DFT results

Calculations on cubic LuBi<sub>3</sub>O<sub>6</sub> (Ia-3) with r²SCAN yield a ρ<sub>calc</sub> of 9.18 g/cm3, an E<sub>compound</sub> − E<sub>competing</sub> phases of 97 meV per atom and an energy of cohesion of 4.65 eV atom⁻¹.